Simulation summary

* two-layer HfS2 with antiparallel alignment and atomic planes ordered AbC AcB from bottom to top, sites lettered from the bottom, anions in capitals, doped by two symmetric gates, carriers at 300 K, atoms held fixed: DFT (LDA) (remark: not checked against measurements) fraction of the added charge held by layer 1 from the bottom with the stack doped to 0.3×10¹³ electrons per cm² 0.22, fraction of the added charge held by layer 2 from the bottom with the stack doped to 0.3×10¹³ electrons per cm² 0.78, fraction of the added charge held by layer 1 from the bottom with the stack doped to 1×10¹³ electrons per cm² 0.32, fraction of the added charge held by layer 2 from the bottom with the stack doped to 1×10¹³ electrons per cm² 0.68, fraction of the added charge held by layer 1 from the bottom with the stack doped to 3×10¹³ electrons per cm² 0.42, fraction of the added charge held by layer 2 from the bottom with the stack doped to 3×10¹³ electrons per cm² 0.58
* 4-layer stack of H-MoTe2 in AbA BcB AbA BcB stacking, sites lettered from the bottom, anions in capitals, doped by two symmetric gates, carriers at 300 K, atoms held fixed: DFT (LDA) (remark: not checked against measurements) fraction of the added charge held by layer 1 from the bottom with the stack doped to 0.3×10¹³ electrons per cm² 0.17, fraction of the added charge held by layer 2 from the bottom with the stack doped to 0.3×10¹³ electrons per cm² 0.29, fraction of the added charge held by layer 3 from the bottom with the stack doped to 0.3×10¹³ electrons per cm² 0.39, fraction of the added charge held by layer 4 from the bottom with the stack doped to 0.3×10¹³ electrons per cm² 0.14, fraction of the added charge held by layer 1 from the bottom with the stack doped to 1×10¹³ electrons per cm² 0.19, fraction of the added charge held by layer 2 from the bottom with the stack doped to 1×10¹³ electrons per cm² 0.29
* two-layer SnS2 with antiparallel alignment and atomic planes ordered AbC AcB from bottom to top, sites lettered from the bottom, anions in capitals, doped by two symmetric gates, carriers at 300 K, atoms held fixed: rev-vdW-DF2 with spin-orbit coupling (remark: not checked against measurements) fraction of the added charge held by layer 1 from the bottom with the stack doped to 0.3×10¹³ electrons per cm² 0.37, fraction of the added charge held by layer 2 from the bottom with the stack doped to 0.3×10¹³ electrons per cm² 0.63, fraction of the added charge held by layer 1 from the bottom with the stack doped to 1×10¹³ electrons per cm² 0.39, fraction of the added charge held by layer 2 from the bottom with the stack doped to 1×10¹³ electrons per cm² 0.61, fraction of the added charge held by layer 1 from the bottom with the stack doped to 3×10¹³ electrons per cm² 0.43, fraction of the added charge held by layer 2 from the bottom with the stack doped to 3×10¹³ electrons per cm² 0.57
* 4-monolayer-thick WSe2 film stacked AbA/BcB/AbA/BcB from bottom to top, sites lettered from the bottom, anions in capitals, doped by two symmetric gates, carriers at 300 K, atoms held fixed: DFT (LDA) (remark: not checked against measurements) fraction of the added charge held by layer 1 from the bottom with the stack doped to 0.3×10¹³ electrons per cm² 0.17, fraction of the added charge held by layer 2 from the bottom with the stack doped to 0.3×10¹³ electrons per cm² 0.29, fraction of the added charge held by layer 3 from the bottom with the stack doped to 0.3×10¹³ electrons per cm² 0.39, fraction of the added charge held by layer 4 from the bottom with the stack doped to 0.3×10¹³ electrons per cm² 0.15, fraction of the added charge held by layer 1 from the bottom with the stack doped to 1×10¹³ electrons per cm² 0.19, fraction of the added charge held by layer 2 from the bottom with the stack doped to 1×10¹³ electrons per cm² 0.29
* In2S3/In2S3 bilayer with α-In2Se3-type layers, sixfold sides facing each other and stacking sequence AbBcA BaCcB, sites lettered from the bottom, anions in capitals, doped by two symmetric gates, carriers at 300 K, atoms held fixed: DFT (LDA) (remark: not checked against measurements) fraction of the added charge held by layer 1 from the bottom with the stack doped to 0.3×10¹³ electrons per cm² 0.49, fraction of the added charge held by layer 2 from the bottom with the stack doped to 0.3×10¹³ electrons per cm² 0.51, fraction of the added charge held by layer 1 from the bottom with the stack doped to 1×10¹³ electrons per cm² 0.49, fraction of the added charge held by layer 2 from the bottom with the stack doped to 1×10¹³ electrons per cm² 0.51, fraction of the added charge held by layer 1 from the bottom with the stack doped to 3×10¹³ electrons per cm² 0.49, fraction of the added charge held by layer 2 from the bottom with the stack doped to 3×10¹³ electrons per cm² 0.51
* van der Waals bilayer of WSSe in AbA BcB registry with the Se sides of its two Se-W-S layers facing each other, sites lettered from the bottom, anions in capitals, doped by two symmetric gates, carriers at 300 K, atoms held fixed: r2SCAN+rVV10 (remark: not checked against measurements) fraction of the added charge held by layer 1 from the bottom with the stack doped to 0.3×10¹³ electrons per cm² 0.57, fraction of the added charge held by layer 2 from the bottom with the stack doped to 0.3×10¹³ electrons per cm² 0.43, fraction of the added charge held by layer 1 from the bottom with the stack doped to 1×10¹³ electrons per cm² 0.56, fraction of the added charge held by layer 2 from the bottom with the stack doped to 1×10¹³ electrons per cm² 0.44, fraction of the added charge held by layer 1 from the bottom with the stack doped to 3×10¹³ electrons per cm² 0.54, fraction of the added charge held by layer 2 from the bottom with the stack doped to 3×10¹³ electrons per cm² 0.46
* stack of two identically oriented MoSi2N4 monolayers in the AbBcBbA BcCaCcB arrangement, sites lettered from the bottom, anions in capitals, doped by two symmetric gates, carriers at 300 K, atoms held fixed: rev-vdW-DF2 with spin-orbit coupling (remark: not checked against measurements) fraction of the added charge held by layer 1 from the bottom with the stack doped to 0.3×10¹³ electrons per cm² 0.05, fraction of the added charge held by layer 2 from the bottom with the stack doped to 0.3×10¹³ electrons per cm² 0.95, fraction of the added charge held by layer 1 from the bottom with the stack doped to 1×10¹³ electrons per cm² 0.25, fraction of the added charge held by layer 2 from the bottom with the stack doped to 1×10¹³ electrons per cm² 0.75, fraction of the added charge held by layer 1 from the bottom with the stack doped to 3×10¹³ electrons per cm² 0.40, fraction of the added charge held by layer 2 from the bottom with the stack doped to 3×10¹³ electrons per cm² 0.60
* an antiparallel bilayer of PtSe2 in AbC AcB stacking, sites lettered from the bottom, anions in capitals, doped by two symmetric gates, carriers at 300 K, atoms held fixed: rev-vdW-DF2 (remark: not checked against measurements) fraction of the added charge held by layer 1 from the bottom with the stack doped to 0.3×10¹³ electrons per cm² 0.47, fraction of the added charge held by layer 2 from the bottom with the stack doped to 0.3×10¹³ electrons per cm² 0.53, fraction of the added charge held by layer 1 from the bottom with the stack doped to 1×10¹³ electrons per cm² 0.47, fraction of the added charge held by layer 2 from the bottom with the stack doped to 1×10¹³ electrons per cm² 0.53, fraction of the added charge held by layer 1 from the bottom with the stack doped to 3×10¹³ electrons per cm² 0.46, fraction of the added charge held by layer 2 from the bottom with the stack doped to 3×10¹³ electrons per cm² 0.54
* H-type WSe2/MoSe2 heterobilayer with AbA/BaB stacking (bottom/top), sites lettered from the bottom, anions in capitals, strained to a common lattice, doped by two symmetric gates, carriers at 300 K, atoms held fixed: DFT (LDA) (remark: not checked against measurements) fraction of the added charge held by layer 1 from the bottom with the stack doped to 0.3×10¹³ electrons per cm² 0.32, fraction of the added charge held by layer 2 from the bottom with the stack doped to 0.3×10¹³ electrons per cm² 0.68, fraction of the added charge held by layer 1 from the bottom with the stack doped to 1×10¹³ electrons per cm² 0.33, fraction of the added charge held by layer 2 from the bottom with the stack doped to 1×10¹³ electrons per cm² 0.67, fraction of the added charge held by layer 1 from the bottom with the stack doped to 3×10¹³ electrons per cm² 0.35, fraction of the added charge held by layer 2 from the bottom with the stack doped to 3×10¹³ electrons per cm² 0.65
* 4-layer-thick MoSe2 sheet with an AbA-BcB-CaC-AbA stacking arrangement, sites lettered from the bottom, anions in capitals, doped by two symmetric gates, carriers at 300 K, atoms held fixed: DFT (LDA) (remark: not checked against measurements) fraction of the added charge held by layer 1 from the bottom with the stack doped to 0.3×10¹³ electrons per cm² 0.31, fraction of the added charge held by layer 2 from the bottom with the stack doped to 0.3×10¹³ electrons per cm² 0.41, fraction of the added charge held by layer 3 from the bottom with the stack doped to 0.3×10¹³ electrons per cm² 0.22, fraction of the added charge held by layer 4 from the bottom with the stack doped to 0.3×10¹³ electrons per cm² 0.06, fraction of the added charge held by layer 1 from the bottom with the stack doped to 1×10¹³ electrons per cm² 0.31, fraction of the added charge held by layer 2 from the bottom with the stack doped to 1×10¹³ electrons per cm² 0.39